First-principles data

V₅Mn₄Cu (P4/mmm)
functional: v2-sregTM
calculated band gap Eg: 0.00 eV